First-principles data

amorphous InGaZnO4 (cooled at 3 K/ps), Ga atom (bonded to 5 O; 2.90 Å from the defect) at an O vacancy (charge 0; the missing O was bonded to 3 In; nearest metals In at 1.7 Å, In at 2.1 Å, In at 2.4 Å, Ga at 2.9 Å and Ga at 3.5 Å) by HSE06 on r2SCAN geometries (remark: such values missed their lab check; a learned potential made the glass) => ⁷¹Ga quadrupolar coupling constant C_Q -14.2 MHz
amorphous Ga<sub>2</sub>O<sub>3</sub>, Ga atom (bonded to 4 O; to 5 O without the defect; 2.95 Å from the defect) at an O vacancy (charge 0; the missing O was bonded to 3 Ga; nearest metals Ga at 1.3 Å, Ga at 1.7 Å, Ga at 3.0 Å, Ga at 3.2 Å and Ga at 3.3 Å) by r2SCAN meta-GGA (remark: such values missed their lab check; a learned potential made the glass; includes a lasting rearrangement of the glass) => ⁷¹Ga quadrupolar coupling constant C_Q 19.1 MHz, EFG asymmetry parameter η 0.21
amorphous In-Ga-Zn-O (In:Ga:Zn = 2:1:1), Ga atom (bonded to 4 O; 3.98 Å from the defect) at an O vacancy (charge +2; the missing O was bonded to 1 In and 2 Ga; nearest metals In at 2.0 Å, Ga at 2.6 Å, Ga at 2.7 Å, Zn at 3.1 Å and Zn at 3.3 Å) by HSE06 on r2SCAN geometries (remark: such values missed their lab check; a learned potential made the glass) => ⁷¹Ga quadrupolar coupling constant C_Q -26.1 MHz
amorphous In-Ga-Zn-O (In:Ga:Zn = 1:3:2), Ga atom (bonded to 4 O; 2.14 Å from the defect) at an O vacancy (charge 0; the missing O was bonded to 3 Ga; nearest metals Ga at 1.4 Å, Ga at 1.7 Å, Ga at 2.1 Å, Ga at 3.5 Å and Ga at 3.5 Å) by LAK on r2SCAN geometries (remark: such values missed their lab check; a learned potential made the glass) => ⁷¹Ga quadrupolar coupling constant C_Q -20.3 MHz